Crystal; Symmetry; System; experiment; Theory; Remark; Result
rhombohedral Ag2TiWS6; R3; -; -; GGA-PBE; -; "density ρ 5.347 g/cc; average nearest-neighbor distance 2.327 Å; a-axis lattice constant 6.362 Å; c 17.00 Å; average nearest-neighbor distance at the 6-coordinate Ti site 2.509 Å"
rhombohedral NaAu4Sb2; R-3m; -; -; r²SCAN; -; "density ρ 10.96 g/cc; average nearest-neighbor distance 2.825 Å; a-axis lattice constant 4.636 Å; c 25.76 Å; average first-shell bond length around the Au site 2.946 Å"
monoclinic Si9C; Cm; -; -; GGA-PBEsol; -; "density ρ 2.485 g/cc; average nearest-neighbor distance 2.175 Å; a-axis lattice constant 12.21 Å; unit cell dimension b 3.676 Å; c 9.061 Å; cell angle beta (conventional cell) 119.6 °"
orthorhombic Mn3Co2NiGe6; Cmmm; -; -; GGA-PBEsol; -; "density ρ 7.717 g/cc; average nearest-neighbor distance 2.430 Å; a-axis lattice constant 4.994 Å; unit cell dimension b 8.506 Å; c 7.874 Å; average nearest-neighbor distance at the 10-coordinate Ni site 2.454 Å"
orthorhombic RuNiAl2; Pmn21; -; -; GGA-PBE; -; "density ρ 6.323 g/cc; average nearest-neighbor distance 2.502 Å; a-axis lattice constant 2.836 Å; unit cell dimension b 6.275 Å; c 6.308 Å; average nearest-neighbor distance at the 8-coordinate Al site 2.596 Å"
SnO2; P42/nmc; -; SnO2 (rutile, P42/mnm): density = 6.85 g/cm³; GGA-PBEsol; -; "density ρ 7.313 g/cc; average nearest-neighbor distance 2.037 Å; a-axis lattice constant 3.562 Å; c 5.394 Å; average nearest-neighbor distance at the 4-coordinate Sn site 2.037 Å"
rhombohedral GaIn3O6; R3; -; -; GGA-PBEsol; -; "density ρ 7.092 g/cc; average nearest-neighbor distance 2.050 Å; a-axis lattice constant 5.393 Å; c 14.23 Å; average nearest-neighbor distance at the 6-coordinate In site 2.193 Å"
trigonal Ru2NiAl3; P-3m1; -; -; GGA-PBE; -; "density ρ 7.258 g/cc; average nearest-neighbor distance 2.541 Å; a-axis lattice constant 4.200 Å; c 5.120 Å; average nearest-neighbor distance at the 8-coordinate Ni site 2.571 Å"
chalcopyrite zinc silicon diarsenide; -; -; density = 4.7 g/cm³ (chalcopyrite), a = 5.61, c = 10.88 Å (chalcopyrite, 298 K); GGA-PBEsol; -; "density ρ 4.724 g/cc; average nearest-neighbor distance 2.387 Å; a-axis lattice constant 5.594 Å; c 10.93 Å; average nearest-neighbor distance at the 4-coordinate Zn site 2.438 Å"
hexagonal WN (tungsten mononitride); P63mc; at 8 GPa; WN (phase not stated) at ambient pressure: density = 15940 kg/m³; GGA-PBE; -; "density ρ 14.23 g/cc; average nearest-neighbor distance 1.986 Å; smallest separation between any tungsten atom and another atom 1.986 Å"
monoclinic HfVO4; Pc; spins alternating (001) planes; -; GGA-PBEsol; -; "density ρ 7.773 g/cc; average nearest-neighbor distance 1.888 Å"
tetragonal Sn2CGe; P-4m2; -; -; r²SCAN; -; "density ρ 6.109 g/cc; average nearest-neighbor distance 2.363 Å; a-axis lattice constant 3.932 Å; c 5.664 Å; average nearest-neighbor distance at the 2-coordinate Sn site 2.296 Å"
tetragonal NaCa2Sb3O10; P4/mmm; -; -; GGA-PBE; -; "density ρ 4.535 g/cc; average nearest-neighbor distance 2.087 Å; a-axis lattice constant 3.907 Å; c 15.08 Å; average first-shell bond length around the Sb site 1.984 Å"
orthorhombic ZnSiO3 (zinc metasilicate); Imm2; started as Cm; ZnSiO3 (ilmenite, R-3): density = 5.253 g/cm³ (X-ray density, powder X-ray diffraction); r²SCAN; -; "density ρ 5.399 g/cc; average nearest-neighbor distance 1.827 Å; a-axis lattice constant 2.743 Å; unit cell dimension b 10.85 Å; c 5.851 Å; smallest separation between any zinc atom and another atom 1.983 Å"
rock-salt ScBi; Fm-3m; -; a = 5.954 Å (NaCl type, X-ray diffraction); GGA-PBE; -; "density ρ 7.686 g/cc; average nearest-neighbor distance 3.016 Å; a-axis lattice constant 6.032 Å; average nearest-neighbor distance at the 6-coordinate Bi site 3.016 Å"
hexagonal SnMgS2; P-6m2; -; -; rev-vdW-DF2; -; "density ρ 2.881 g/cc; average nearest-neighbor distance 2.498 Å; a-axis lattice constant 4.006 Å; c 17.18 Å; average nearest-neighbor distance at the 3-coordinate Mg site 2.318 Å"
half-Heusler TiPtSn; F-43m; -1.5% biaxial strain in the (001) plane; -; GGA-PBEsol; -; "density ρ 10.44 g/cc; average nearest-neighbor distance 2.654 Å; minimum distance from Ti to its nearest neighbors 2.654 Å; distance from titanium to the furthest atom in its first coordination sphere 2.654 Å; strain component in the direction normal to (001) 1.711 %"
trigonal KAgF2; P-3m1; -; -; r²SCAN; -; "density ρ 4.623 g/cc; average nearest-neighbor distance 2.535 Å; a-axis lattice constant 3.481 Å; c 6.330 Å; average nearest-neighbor distance at the 6-coordinate F site 2.559 Å"
hexagonal Sc2InGaS6; P-6m2; -; -; GGA-PBEsol; -; "density ρ 3.590 g/cc; average nearest-neighbor distance 2.484 Å; a-axis lattice constant 4.069 Å; c 15.06 Å; average first-shell bond length around the S site 2.514 Å"
TiGe2; I4/mmm; -; TiGe2 (TiSi2 type, Fddd): density = 6.69 g/cm³ (X-ray); GGA-PBEsol; -; "density ρ 6.393 g/cc; average nearest-neighbor distance 2.751 Å; a-axis lattice constant 2.751 Å; c 13.26 Å; average nearest-neighbor distance at the 12-coordinate Ge site 2.941 Å"
CsCl-type AuY; -; -; a = 3.559 Å (CsCl type, 298 K); GGA-PBEsol; -; "density ρ 10.63 g/cc; average nearest-neighbor distance 3.072 Å; a-axis lattice constant 3.548 Å; average nearest-neighbor distance at the 8-coordinate Y site 3.072 Å"
trigonal CoRhAl; P3m1; -; -; GGA-PBEsol; -; "density ρ 8.277 g/cc; average nearest-neighbor distance 2.502 Å; a-axis lattice constant 2.697 Å; c 6.015 Å; average nearest-neighbor distance at the 12-coordinate Rh site 2.635 Å"
tetragonal Ba2MnMoSe6; I4/m; -; -; GGA-PBEsol; "not the ground state; doubtful"; "density ρ 6.082 g/cc; average nearest-neighbor distance 2.624 Å; a-axis lattice constant 6.547 Å; c 11.46 Å; average nearest-neighbor distance at the 4-coordinate Mn site 2.395 Å"
rhombohedral Mg2Cd4BeSe7; R3m; -; -; GGA-PBEsol; -; "density ρ 4.838 g/cc; average nearest-neighbor distance 2.520 Å; a-axis lattice constant 4.177 Å; c 72.25 Å; average nearest-neighbor distance at the 4-coordinate Be site 2.407 Å"